Calculated properties

Cu2MnF6 [C2/m]; DFT-PBEsol; density 4.889 g/cm³; mean distance to the nearest neighbour 1.954 Å; lattice constant a 5.015 Å; lattice constant b 8.768 Å; lattice constant c 4.574 Å; β of the conventional cell 91.12 °